When the gas-phase ligand exchange Al(CH3CH(CH3)O)(CH3)2 + GeH4 → AlH(CH3CH(CH3)O)(CH3) + GeH3CH3 is calculated with ωB97X-D3(BJ), the ΔS‡ (298 K, 1 bar, singlet path, vs. separated reactants) is -180.1 J/(mol K) and the ZPE(TS) − ΣZPE(isolated reactants) for the singlet path is 10.2 kJ/mol.
When the gas-phase abstraction from the tantalum complex Ta(N(CH₃)₂)5 by CH₃, yielding Ta(CH₃NCH₂)(N(CH₃)₂)4 and CH₄ is calculated with ωB97X-D3(BJ), the activation entropy at 298 K and 1 bar relative to the separated reactants on the doublet surface is -134.7 J/(mol K) and the ΔZPE‡ (doublet, relative to separated reactants) is -2.0 kJ/mol.
We ran ωB97X-D3(BJ) on the gas-phase conversion of SiH₃N(CH₃)₂ to SiH₃SCH₃ via protonolysis by CH₃SH with release of HN(CH₃)₂ and found that its ΔS‡ (298 K, 1 bar, singlet path, vs. separated reactants) is -168.1 J/(mol K) and its ZPE(TS) − ΣZPE(isolated reactants) for the singlet path is 3.0 kJ/mol.
We ran ωB97X-D3(BJ) on the gas-phase reaction HfCp2Cl2 + cyclo[CH2SiH2CH2SiH2] → Hf(CH2SiH2CH2SiH2(cyclo[CHCHCHCHCH]))CpCl2 (second reactant: a molecular model of a carbosilane ring of two Si; surface modeled: a low-k organosilicate) (remark: another of the model's groups binds in the highest saddle, which may lie too low) and found that its ΔS‡ (298 K, 1 bar, singlet path, vs. separated reactants) is -200.9 J/(mol K) and its ZPE(TS) − ΣZPE(isolated reactants) for the singlet path is 5.7 kJ/mol.
When the vapor-phase ligand metathesis of NbHCl₄ with SiH₄ giving NbH₂Cl₃ and SiH₃Cl is calculated with ωB97X-D3(BJ), the ΔS‡ (298 K, 1 bar, singlet path, vs. separated reactants) is -146.9 J/(mol K) and the ZPE(TS) − ΣZPE(isolated reactants) for the singlet path is 7.2 kJ/mol.
When the gas-phase protolysis WH2Cp2 + CH3SH → WH2(CH3S)Cp + CpH is calculated with ωB97X-D3(BJ), the ΔS‡ (298 K, 1 bar, singlet path, vs. separated reactants) is -174.2 J/(mol K) and the ZPE(TS) − ΣZPE(isolated reactants) for the singlet path is -3.3 kJ/mol.
We ran ωB97X-D3(BJ) on the gas-phase protolysis SiH3N(CH3)2 + (CH3)2NNH2 → SiH2(N(CH3)2)(NHN(CH3)2) + H2 and found that its ΔS‡ (298 K, 1 bar, singlet path, vs. separated reactants) is -191.9 J/(mol K) and its ZPE(TS) − ΣZPE(isolated reactants) for the singlet path is -4.1 kJ/mol.